First-principles data

Ta7Mo [I4/mmm], +0.5% biaxial strain in the (001) plane by EAM (force field) → volume 17.7 Å³ per atom